Simulation summary

C1-structure NiSi2(111) with Si termination and one Ru adatom per simulation cell, surface termination: first layer 0.78 Å above second layer ((Ni)), surface unit cell area 151 Å² by PBEsol + Boltzmann transport (remark: the same calculation in r2SCAN missed its lab check on pure metals) → 1 − p, with p the Fuchs specularity parameter (0 for specular reflection) 0.568, dρ/d(1/t) per surface in the thick-film limit 16.09 μΩ cm nm, non-specular (diffuse) scattering cross section per defect 10.6 Å², excess ρ·t over the clean surface for a normalized defect density of 1 nm⁻² 3.00 μΩ cm nm
S substituting for Si at the coincidence interface of tetragonal MoSi2(110) with Ta-terminated WC-type TaN(0001), substitutional at the most loosely packed Si site, 0.71 nm² per solute, 4:9 supercell matching, rotation 0.1°, in-plane strain in TaN of 2.8% and 2.5% by r²SCAN (remark: not checked against measurements; an idealized interface, with no sites tried inside the TaN) → segregation energy relative to a substitutional site in bulk MoSi2 (negative = favorable segregation) -0.28 eV
ordered Sc0.125Al0.875N (Cm, monoclinic), Ru substituting for Sc (Ru_Sc), atomically ordered alloy by HSE06 → lower limit of the stable charge states -2 e
gas-phase reaction Sr(OtBu)2 → Sr(OH)(OtBu) + Me2C=CH2 by PBE0-D3(BJ) (remark: not checked against measurements) → single-step enthalpy barrier at 298 K 249.0 kJ mol⁻¹, single-step entropy of activation, ΔS‡, at 298 K and 1 bar -7 J/(mol K)
zinc-blende SiGe (F-43m), Rh on Si's site, an ordered alloy, in its lowest form at each charge by HSE06 (remark: the same atoms are lower as another defect; the spin is unsure; not checked against measurements) → ΔV_rel (q = -1, EF = EV) -2.7 Å3, relaxation volume (charge state -1, electron reservoir at the CBM) 0.1 Å3, min. slope of formation energy vs. (001) biaxial tensile strain across orientational variants of the defect, q = -1, EF = VBM -64 meV/%, largest (most positive) strain derivative of the formation energy among defect orientations, (001) biaxial tension, charge state -1, Fermi level at the valence band maximum 60 meV/%, dE_f/dε for uniaxial stress ∥ [110] (ε > 0 in tension, q = -1, EF = E_VBM, min. over orientations) -122 meV/%, max. dE_f/dε over orientations (uniaxial stress ∥ [110], tensile ε > 0, q = -1, EF = E_VBM) 60 meV/%
freestanding Al2O3 thin film with (-201) surfaces and 8 cation layers derived from the bulk θ structure (C2/m), Miller indices referred to a 11.8 × 2.9 × 5.6 Å cell, clean surface by r2SCAN+rVV10 (remark: not checked against measurements) → average net cation charge from Bader analysis in cation layer 1 from the surface, mean of both surfaces 2.49 e, average net cation charge from Bader analysis in cation layer 2 from the surface, mean of both surfaces 2.50 e, average net cation charge from Bader analysis in cation layer 3 from the surface, mean of both surfaces 2.50 e, average net cation charge from Bader analysis in cation layer 4 from the surface, mean of both surfaces 2.50 e
non-polar orthorhombic (Pbcn) Hf0.5Zr0.5O2 with Nb on 12.5% of the cation sites and N on 6.25% of the anion sites, stress-free, one quasi-random Hf14Zr14Nb4O60N4 cell by r2SCAN+rVV10 → effective coordination of O atoms 2.9, average first-shell bond length of O 2.082 Å, effective coordination of N atoms 2.3, average first-shell bond length of N 1.976 Å
the gas-phase dissociation Co(CO)2(NO) → Co(CO)2 + NO by ωB97M-V//ωB97X-D3(BJ) (remark: not checked against measurements; the double hybrid and the other functionals disagree; spin-contaminated) → dissociation energy at 0 K 1.51 eV
Al_6 cluster on monolayer WSe2, not reacted with the substrate by rev-vdW-DF2 (remark: the same calculation in r2SCAN+rVV10 missed its lab check; the program warned about an electronic state; the flat form isn't level) → energy of the heaped or upright form less the flat-lying form -0.81 eV
adsorbed CHCHCCHCHO on Cu(111) by rev-vdW-DF2 → adsorbate net charge from Bader charge analysis -1.12 e, work function change upon adsorption at one adsorbate per 0.9 nm² -0.52 eV, largest harmonic frequency of the adsorbed species 2991 1/cm
Ti5Si3(0001) slab with one Cl atom substituted at the Ti site 5.1 Å below its Si/Ti-terminated surface, off-site relaxation of Cl by rev-vdW-DF2 (remark: not fully relaxed) → vertical offset of Cl above the highest atoms of the clean substrate -3.91 Å, off-site relaxation distance of chlorine 2.01 Å, distance between Cl and the closest Ti atom 2.39 Å, net Bader charge of Cl -0.91 e, maximum relaxation distance of any host atom 0.28 Å
anatase TiO2, Mg–N defect pair (Mg_Ti–N_O), ground-state structure at each charge state q by HSE06 (remark: the pair may not be bound; not checked against measurements) → transition level (0/3-) above Ev 2.46 eV, shift per unit pressure of the (0/-3) defect level measured from the valence band edge, ET − EV -11 meV/GPa, pressure coefficient of EC − ε(0/-3) 10 meV/GPa
Ru on Mo's site beside a vacancy of S in free-standing monolayer 2H-MoS2 by r2SCAN+rVV10 (remark: a lower bound, as the guest's own compounds aren't counted; not checked against measurements) → neutral defect formation energy under Mo-rich conditions, with μ_Ru referenced to hcp Ru 2.96 eV, neutral defect formation energy under S-rich conditions, with μ_Ru referenced to hcp Ru 1.57 eV
Al,Ti-codoped polar orthorhombic (Pca2_1) HfO2 with Al on 6.25% and Ti on 3.12% of the cation sites and compensating vacancies on 1.56% of the O sites, fully relaxed Hf29Al2TiO63 supercell, one special quasi-random structure by r2SCAN+rVV10 → effective coordination of O atoms 3.3, average first-shell bond length of O 2.100 Å
Hf0.5Zr0.5O2:Pb (Pca2₁, 6.25% cation-site substitution, 3.12% of O sites vacant for charge balance), σ = 0, Hf15Zr15Pb2O62 SQS (one configuration), monodomain, direction 1 = longest axis, direction 3 = +P defined from the fluorite structure by PBEsol (remark: not checked against measurements) → 33 component of the piezoelectric strain tensor d -2.0 pm/V, 31 component of the piezoelectric strain tensor d -2.7 pm/V, 32 component of the piezoelectric strain tensor d -3.5 pm/V, 15 component of the piezoelectric strain tensor d -2.8 pm/V, 24 component of the piezoelectric strain tensor d 8.1 pm/V, d33,f piezo coefficient of a clamped thin film (c-axis direction) -3.97 pm/V
gaseous SiH3(tBu) by PBE0-D3(BJ) → R(Si-H), central atom-ligand 1.489 Å, R(Si-C), central atom-ligand 1.891 Å, q(Si) of the central atom, IAO 0.61 e, net Bader charge on the Si center 2.69 e